With B2GP-PLYP-D3(BJ)//ωB97X-D3(BJ), we obtain for the gas-phase ion-pair formation e⁻ + Al(O)H → AlH⁺ + O⁻ + e⁻ (remark: not checked against measurements) a thermochemical threshold energy at 0 K of 12.00 eV.
With r2SCAN-D4//ωB97X-D3(BJ), we obtain for the gas-phase dissociative ionization e⁻ + GaCl(NEtMe) → GaCl⁺ + NEtMe + 2 e⁻ (remark: not checked against measurements) a thermochemical threshold energy at 0 K of 10.68 eV.